Simulation summary

Crystal & Space group & Case & Method & Remark & Result \\
\hline
SnSiGe2 & P3m1 & -1.5% uniaxial strain along [1-100] & PBE & - & ΔE vs. the undeformed cell 1.747 meV per atom; tension-positive uniaxial stress -1.365 GPa \\
BaSi$_{6}$N$_{8}$ & Imm2, no. 44 & under +5.4% shear between [001] and [010] & MACE-MPA-0 (machine-learned potential) & - & ΔE vs. the undeformed cell 8.245 meV per atom; shear component of the stress tensor 3.978 GPa \\
GaP & - & +2.4% isotropic strain within the (001) plane & PBE+D3 & - & ΔE vs. the undeformed cell 9.303 meV per atom; average in-plane stress (tensile positive) 2.930 GPa \\
Pb$_{3}$CdS$_{4}$ & Pmmm, no. 47 & +2% isotropic strain within the (001) plane & revPBE & - & ΔE vs. the undeformed cell 5.700 meV per atom; average in-plane stress (tensile positive) 1.767 GPa \\
Nb$_{2}$AsP & Cc, no. 9 & (001) in-plane biaxial strain of +1.6%, no out-of-plane cell relaxation & PBEsol & - & ΔE vs. the undeformed cell 11.41 meV per atom; average in-plane stress (tensile positive) 7.059 GPa \\
Li$_{4}$C$_{2}$PN$_{3}$ & Amm2, no. 38 & -1.2% uniaxial deformation along [001] & PBEsol & - & ΔE vs. the undeformed cell 0.325 meV per atom; tension-positive uniaxial stress -0.574 GPa \\
B$_{5}$N$_{2}$P$_{3}$ & Imm2, no. 44 & +1% isotropic strain within the (010) plane & GFN1-xTB (tight binding) & - & ΔE vs. the undeformed cell 3.007 meV per atom; average in-plane stress (tensile positive) 5.072 GPa \\
I-AuBr & - & +2% isotropic strain within the (110) plane & r2SCAN+D3(BJ) & - & ΔE vs. the undeformed cell 1.025 meV per atom; average in-plane stress (tensile positive) 0.293 GPa \\
orthorhombic tridymite (SiO2) & C2221 & +1.5% uniaxial strain along [010] & non-SCC DFTB (tight binding) & - & ΔE vs. the undeformed cell 0.767 meV per atom; tension-positive uniaxial stress 1.235 GPa \\
In$_{2}$AlAs$_{3}$ & I-4m2, no. 119 & -3% uniaxial deformation along [110] & MACE-MPA-0 (machine-learned potential) & - & ΔE vs. the undeformed cell 2.721 meV per atom; tension-positive uniaxial stress -0.987 GPa \\
Sn$_{5}$Ge$_{11}$ & Pm, no. 6 & +1.6% isotropic strain within the (001) plane & PET-OMat-S (machine-learned potential) & - & ΔE vs. the undeformed cell 4.671 meV per atom; average in-plane stress (tensile positive) 1.643 GPa \\
Ta$_{3}$Zr$_{2}$NbN$_{3}$ & Cm, no. 8 & +1.5% isotropic strain within the (001) plane & PET-OMat-S (machine-learned potential) & - & ΔE vs. the undeformed cell 7.222 meV per atom; average in-plane stress (tensile positive) 5.264 GPa \\
HfSnO$_{4}$ & Cmmm, no. 65 & +1% isotropic strain within the (001) plane & r2SCAN & - & ΔE vs. the undeformed cell 2.535 meV per atom; average in-plane stress (tensile positive) 3.638 GPa \\
CoNi$_{2}$Si$_{6}$ & Immm, no. 71 & +1.5% isotropic strain within the (001) plane & SevenNet-0 (machine-learned potential) & - & ΔE vs. the undeformed cell 2.208 meV per atom; average in-plane stress (tensile positive) 1.826 GPa \\
TiIn & P4/mmm, no. 123 & uniaxial ε_[100] = +1.5%, ε$_{⊥}$ = 0 & SevenNet-0 (machine-learned potential) & - & ΔE vs. the undeformed cell 1.361 meV per atom; tension-positive uniaxial stress 1.488 GPa \\
Ga$_{4}$Al$_{2}$P$_{3}$Sb$_{3}$ & P-4m2, no. 115 & uniaxial ε_[110] = +2.4%, ε$_{⊥}$ = 0 & PBE & - & ΔE vs. the undeformed cell 3.964 meV per atom; tension-positive uniaxial stress 2.196 GPa \\
cubic Cs₂F₆InRb & Fm-3m & -3% uniaxial strain along [111] & PET-OMat-S (machine-learned potential) & - & ΔE vs. the undeformed cell 1.323 meV per atom; tension-positive uniaxial stress -0.670 GPa \\
CSi3 & P-4m2 & +4.5% shear strain between [100] and [001] & MEAM (force field) & - & ΔE vs. the undeformed cell 8.274 meV per atom; shear component of the stress tensor 3.860 GPa \\
Sc$_{3}$Al$_{2}$N$_{5}$ & R-3m, no. 166 & -0.5% uniaxial deformation along [0001] & PET-MAD-S 1.6 (machine-learned potential) & - & ΔE vs. the undeformed cell 0.377 meV per atom; tension-positive uniaxial stress -2.442 GPa \\
Ba2ZrTiO6 & Fm-3m & +1% uniaxial strain along [001], other dimensions held & optB88-vdW & doubtful: it includes the strain energy of another functional's geometry & ΔE vs. the undeformed cell -4.389 meV per atom \\
SnWO$_{5}$ & Pm, no. 6 & +1.2% uniaxial deformation along [100] & SevenNet-0 (machine-learned potential) & - & ΔE vs. the undeformed cell 1.059 meV per atom; tension-positive uniaxial stress 1.871 GPa \\
Pt$_{3}$Bi$_{2}$Se$_{2}$ & I2$_{1}$3, no. 199 & -2% uniaxial deformation along [110] & SevenNet-0 (machine-learned potential) & - & ΔE vs. the undeformed cell -2.560 meV per atom; tension-positive uniaxial stress -0.307 GPa \\
rhombohedral LaGaO$_{3}$ & - & -0.75% isotropic strain within the (0001) plane & PBEsol & - & ΔE vs. the undeformed cell 1.701 meV per atom; average in-plane stress (tensile positive) -2.835 GPa \\
rutile MnO$_{2}$ & - & -0.5% isotropic strain within the (001) plane & PET-OMat-S (machine-learned potential) & - & ΔE vs. the undeformed cell 0.514 meV per atom; average in-plane stress (tensile positive) -1.690 GPa \\
GeSSe & Cc, no. 9 & uniaxial ε_[001] = -3%, ε$_{⊥}$ = 0 & PET-OMAD-S (machine-learned potential) & - & ΔE vs. the undeformed cell 3.940 meV per atom; tension-positive uniaxial stress -1.736 GPa \\
Hf$_{2}$TiSiO$_{8}$ & I-4m2, no. 119 & -1.2% uniaxial deformation along [110] & PET-OMat-S (machine-learned potential) & - & ΔE vs. the undeformed cell 0.738 meV per atom; tension-positive uniaxial stress -1.703 GPa \\
Al5P4As & I-4 & -2% biaxial strain in the (001) plane & PET-OMAD-S (machine-learned potential) & - & ΔE vs. the undeformed cell 5.994 meV per atom; average in-plane stress (tensile positive) -2.375 GPa \\
K$_{2}$BiCPO$_{7}$ & P2$_{1}$/m, no. 11 & +4.5% uniaxial deformation along [100] & PBEsol & - & ΔE vs. the undeformed cell 3.008 meV per atom; tension-positive uniaxial stress 1.497 GPa \\
Pt4Ni2Ge3 & Amm2 & +1% uniaxial strain along [001] & PBEsol & - & ΔE vs. the undeformed cell 0.398 meV per atom; tension-positive uniaxial stress 0.801 GPa \\
Si$_{2}$GeSn & P3m1, no. 156 & (0001) in-plane biaxial strain of +3%, no out-of-plane cell relaxation & r2SCAN & - & ΔE vs. the undeformed cell 22.37 meV per atom; average in-plane stress (tensile positive) 4.683 GPa \\
SrPbSiGeO6 & Pmmm & +3% biaxial strain in the (001) plane & PBEsol & - & ΔE vs. the undeformed cell 24.52 meV per atom; average in-plane stress (tensile positive) 11.85 GPa \\
In$_{3}$GaTe$_{2}$Se$_{2}$ & P3m1, no. 156 & +1% isotropic strain within the (0001) plane & PBE+D3(BJ) & - & ΔE vs. the undeformed cell 1.268 meV per atom; average in-plane stress (tensile positive) 0.673 GPa \\